{"compound": "N at the bcc Mo Σ17 (530)[001] symmetric tilt grain boundary", "system": "1 solute atom per 0.87 nm²", "method": "PBEsol", "remark": "only its sign in r2SCAN was checked against measurements", "Rice-Wang change in the work of separation per solute atom (negative if embrittling) (solute at its most stable site on either fracture surface) [eV]": -0.81}
{"compound": "α-cristobalite SiO₂(101) surface with 4.9 single silanol groups per nm²", "system": "C atom (bonded to 3 H and C; 1.6 Å above the adsorbate-free surface's top heavy atom; one of 2 alike) of intact adsorbed GaEt3, coverage 0.61 × 10¹⁴ cm⁻²", "method": "r²SCAN ΔSCF on r²SCAN+rVV10 geometries", "remark": "its lab check passed, but had no case like this", "core-level C 1s binding energy (from the vacuum level of the adsorbate-free surface, calibrated to one measured line) [eV]": 289.38}
{"compound": "Si(100)-(2×1):F with one F on each dimer atom", "system": "etch step (*Si)2(*SiF)Si• + SF6(g) → (*Si)2(*SiF)SiF + SF5(g) (the dangling bond taking F from SF6), in-plane supercell area: 1.18 nm2", "method": "r²SCAN+rVV10", "length of the new Si-F bond in the product [Å]": 1.60}
{"compound": "amorphous InGaZnO4", "system": "O atom (neighbours Ga at 1.85 Å (which has 4 O), Zn at 2.05 Å (5 O), In at 2.16 Å (5 O), Zn at 2.23 Å (4 O)), defect-free, quenched sample 4, 1 eV broadening, energy scale calibrated to ZnO's measured peak", "method": "r²SCAN with a full core hole", "remark": "not checked against measurements; a learned potential made the glass", "peak cross-section of the O K-edge absorption (1st of 2 peaks) [Mb]": 1.32, "peak cross-section of the O K-edge absorption (2nd of 2 peaks) [Mb]": 0.48}
{"compound": "cubic TaC", "space_group": "Fm3̄m", "system": "silicon diffusion by exchange with a vacancy, on the Ta sublattice, in a pair with one Ta vacancy", "method": "RPBE on r²SCAN geometries", "remark": "not checked against measurements; a saddle isn't fully relaxed; activation energies built on it missed their lab check", "migration barrier (in all three dimensions) [eV]": 4.20, "top of the highest hop in which the guest moves (above the lowest guest-vacancy pair) [eV]": 1.34}
{"compound": "4H-SiC", "system": "carbon vacancy adjacent to interstitial hydrogen, 4H polytype, charge 0, spin 1/2, on the quasi-cubic site of C, about Cs symmetry, nucleus: H with 2 Si at 1.56 to 1.75 Å, part of the defect, 1.75 Å from the atom with the most spin", "method": "DD-PBE0 on HSE06 geometries", "isotropic ¹H hyperfine coupling a [MHz]": -54.2, "axial ¹H hyperfine coupling b (A∥ = a + 2b) [MHz]": 20.0, "net spin on the atom (in its Voronoi cell) [electrons]": 0.148}
{"compound": "amorphous Si₃N₄ (NH₂: 4.3 nm⁻², NH: 4.3 nm⁻²)", "system": "surface Si atom (bonded to 4 N; 3.6 Å below the adsorbate-free surface's top heavy atom) beside intact adsorbed Mo(NMe2)4, coverage 0.86 × 10¹⁴ cm⁻²", "method": "r²SCAN+rVV10", "remark": "one small patch, and a learned potential made the glass; the surface is metastable, as it has a lower form; partly dissociated, with a bond stretched by over 18%; a bond of the surface opens", "shortest bond length Si-N [Å]": 1.73, "longest bond length Si-N [Å]": 1.77}
{"compound": "CuAl2", "space_group": "I4/mcm", "system": "I migration by the interstitial mechanism, on the way I takes a site of Al and pushes that atom out, in the fastest direction, along [001]", "method": "r²SCAN+rVV10 + harmonic transition-state theory on rescaled r²SCAN geometries and vibrations", "remark": "not checked against measurements; the small cell strains the interstitial, raising its energy; the small cell strains the saddle, raising its energy; the whole cell distorts at a saddle, so it may depend much on the cell's size; one saddle of the network is mostly a move of host atoms, with an assumed prefactor; most of the impurity would be trapped at vacancies, so a measured diffusivity would be lower", "log10 of the diffusivity in m²/s (100 °C)": -16.3, "log10 of the diffusivity in m²/s (400 °C)": -12.3, "log10 of the diffusivity in m²/s (800 °C)": -10.4, "activation energy of diffusion (Arrhenius slope at 400 °C) [eV]": 0.66, "log10 of the diffusion prefactor D0 in m²/s (400 °C)": -7.3}
{"compound": "a-In–Ga–Zn–O with cation ratio In:Ga:Zn = 1:1:2", "system": "In atom (bonded to 5 O; to 6 O without the defect; 3.26 Å from the defect) at an O vacancy holding two H (charge 0; as two H on metals; the missing O was bonded to 3 In and 1 Zn; nearest metals In at 2.1 Å, Zn at 2.3 Å, In at 2.5 Å, In at 2.6 Å and Zn at 3.4 Å)", "method": "r2SCAN", "remark": "not checked against measurements; a learned potential made the glass; includes a lasting rearrangement of the glass; with the core hole its sign may differ", "initial-state In 1s binding-energy shift (relative to its element's mean in the defect-free film) [eV]": 0.25, "initial-state In 1s binding-energy shift (relative to the same atom without the defect) [eV]": 0.28}
{"compound": "CH3CH(CH3)N adsorbed on Ni(111)", "method": "r²SCAN+rVV10//rev-vdW-DF2", "remark": "the same calculation in rev-vdW-DF2 missed its lab check", "formation energy (against CH4(g), NH3(g) and H2(g)) [eV]": 1.55}
{"compound": "electron-impact fragmentation of GeHBr₃ gas into the cation GeBr₃⁺ and the atomic anion H⁻", "method": "r²SCAN-D4//ωB97X-D3(BJ)", "remark": "not checked against measurements", "thermochemical threshold energy at 0 K [eV]": 10.50}
{"compound": "a-In–Ga–Zn–O with cation ratio In:Ga:Zn = 1:3:6", "system": "O atom (bonded to 2 Ga and 1 Zn; 3.78 Å from the defect) at an O vacancy holding two H (charge +2; as one H on metal and a hydroxyl; the missing O was bonded to 1 Ga and 3 Zn; nearest metals Ga at 1.7 Å, Zn at 2.0 Å, Zn at 2.1 Å, Zn at 2.4 Å and Ga at 3.3 Å)", "method": "HSE06 on r²SCAN geometries", "remark": "such values missed their lab check; a learned potential made the glass; includes a lasting rearrangement of the glass; the sign means little, as η is near 1", "quadrupole coupling C_Q of ¹⁷O [MHz]": -4.90}